[DFT (r2SCAN)] silver nickel oxide Ag3Ni2O4 (#194): saturation magnetisation μ_0M_s = 0.22 T, spin polarization at the Fermi level = 90 %
[DFT (r2SCAN)] Y5Ge2O12 (#12): saturation magnetisation μ_0M_s = 0.048 T, spin polarization at the Fermi level = -99 %